Simulation summary

| compound | space group | system | functional | remark | result |
|---|---|---|---|---|---|
| ZnS | P3m1, No. 156 | Fe_Zn center (site 1 of 8), on 1 of 24 sublattice sites | r²SCAN | doubtful: the run may have ended in a false, metastable or unconverged electronic or spin state | substitution energy 1.31 eV |
| Ga₅NAs₄ | Imm2, No. 44 | neutral V_As center (site 1 of 2), 30-atom supercell | r²SCAN+SOC | - | density of states within about 0.4 eV of the Fermi level 0.159 states/eV per atom |